## Gd7YNb8O32 (C2)
DFT (r2SCAN) results
bulk modulus B0: 144 GPa

## Hg24Zn7TaSe32 (I-42m, #121)
r2SCAN+rVV10 results
bulk modulus B0: 51 GPa

## CdAlBiTe (R3m, #160)
DFT (r2SCAN) results
bulk modulus B0: 42 GPa

## Ba2PtAu (Amm2)
DFT (r2SCAN) results
bulk modulus B0: 40 GPa

## CrGeO2 (R-3m)
DFT (r2SCAN) results
bulk modulus B0: 148 GPa

## LaMgSi (Pnma, #62)
DFT (r2SCAN) results
bulk modulus B0: 59 GPa

## BaAu2F8 (I-4, #82)
DFT (r2SCAN) results
bulk modulus B0: 23 GPa

## ZnSnP4O12 (C2/c, #15)
DFT (r2SCAN) results
bulk modulus B0: 44 GPa

## HfTaAl6 (P4/mmm)
DFT (r2SCAN) results
bulk modulus B0: 128 GPa

## TlSn2Br5 (I4/mcm, #140)
r2SCAN+rVV10 results
bulk modulus B0: 19 GPa

## MgTi4N5 (C2/m)
r2SCAN+rVV10 results
bulk modulus B0: 271 GPa

## Rb2ZrV2O8 (P-3, #147)
r2SCAN+U results
bulk modulus B0: 31 GPa

## Ti5Si3C (P6_3/mcm, #193)
DFT (PBEsol) results
bulk modulus B0: 165 GPa

## 6H-BaRuO3 (P6_3/mmc, #194)
DFT (r2SCAN) results
bulk modulus B0: 146 GPa

## TlBi16Mg7O48 (Fmmm, #69)
DFT (PBEsol) results
bulk modulus B0: 133 GPa

## CeZrIn6 (P4/mmm, #123)
DFT (PBEsol) results
bulk modulus B0: 74 GPa